| crystal | system | method | remark | result |
|---|---|---|---|---|
| clean (100) surface of TiN | reaction [C5H7O2]* + MoF6 → F* + [C5H7O2]MoF5* at a full inhibitor layer of acetylacetone (enol) (bound by Hacac → C5H7O2* + ½ H2; 3.4 per nm²), A = 1.78 nm² per cell | r²SCAN+rVV10 | not checked against measurements; from a constrained structure, not a true saddle; its electronic state is in doubt | TS energy relative to separated reactants 0.64 eV |
| a-MoO3 surface (4.1 OH nm⁻²) representing the native oxide of molybdenum | reaction [C6H6N]* + MoCl5 → Cl* + [C6H6N]MoCl4 at a full inhibitor layer of aniline (bound by aniline + OH* → C6H6N* + H2O; 2.7 per nm²), A = 1.46 nm² per cell | optB88-vdW//r²SCAN+rVV10 | not checked against measurements; from a constrained structure, not a true saddle; one patch of a glass that a learned potential made | TS energy relative to separated reactants 0.18 eV; activation barrier from the adsorbed state 1.52 eV |